DFT results

According to r2SCAN meta-GGA, the C interstitial in orthorhombic Pd6Al5 (space group No. 71) has a partial atomic volume of a single added C atom of 4.1 Å^3 and a change in total magnetic moment of the cell on adding one C atom of 0.00 μ_B. At the r2SCAN meta-GGA level, the C interstitial in spinel tricobalt tetrasulfide shows a partial atomic volume of a single added C atom of 0.3 Å^3 and a change in total magnetic moment of the cell on adding one C atom of 0.25 μ_B.